In2PAs in No. 8, ε_[100] = +2%, uniaxial | PBE | longest P bond length in the first coordination shell 2.621 Å | mean lateral strain ε_lat -0.514 %
CsH2PO4 in No. 11, ε_[001] = -1.5%, uniaxial | r2SCAN | longest P bond length in the first coordination shell 1.581 Å | mean lateral strain ε_lat 0.448 %
Ag3PS4 in Pmn21, +1.2% biaxial strain in the (001) plane | r2SCAN | longest P bond length in the first coordination shell 2.070 Å | strain perpendicular to the (001) plane -1.453 %
TaNbAsP in No. 8, ε_[010] = -2.4%, uniaxial | r2SCAN | longest P bond length in the first coordination shell 2.575 Å | mean lateral strain ε_lat 0.832 %
NaCrP2S7 in No. 5, biaxially strained by -1.2% in the (001) plane | PBE | longest P bond length in the first coordination shell 2.133 Å | strain perpendicular to the (001) plane 0.718 %
Pb2P2O7 in No. 14, biaxially strained by +1.5% in the (001) plane | PBEsol | longest P bond length in the first coordination shell 1.597 Å | strain perpendicular to the (001) plane -0.349 %
In4Al2P3As3 in No. 25 | PBEsol | longest P bond length in the first coordination shell 2.553 Å
AlB5N3P3 in Amm2, at 1.5 GPa | PBE+D3(BJ) | longest P bond length in the first coordination shell 1.898 Å | ΔV/V_0 -3.382 %